| Crystal | Case | Theory | Remark | Mean bond length of N bound to 4 cations (at the surface) [Å] | Mean bond length of NH2 bound to 1 cation (at the surface) [Å] | Mean bond length of O bound to 3 cations (at the surface) [Å] |
|---|---|---|---|---|---|---|
| a free-standing (100) film of 6 cation layers cut from body-centred tetragonal (P42/mnm) AlN | indexed on a 5.3 × 5.3 × 3.1 Å cell, 2×1 cell, with 2 H2O taken up on each face per 33 Å² cell | r2SCAN+rVV10 | not checked against measurements | 1.90 | 1.79 | 1.84 |